Simulation summary

monoclinic InAcTe2 (space group P21/m, no. 11) by LDA => calculated band gap 1.16 eV
Zr2CO (space group P4/mmm) by MS2 => density of states within about 0.4 eV of the Fermi level 0.348 states/eV per atom
Cs2CdZrO4 (space group I-4) by AK13 => mean electron mass 1.11 m_e
monoclinic ordered FrLiHgTe0.5Se1.5 (space group C2, no. 5) by r²SCAN => density 6.540 g/cm³, mean distance to the nearest neighbour 2.934 Å, lattice constant a 6.370 Å, lattice constant b 15.33 Å, lattice constant c 6.374 Å, β of the conventional cell 90.26 °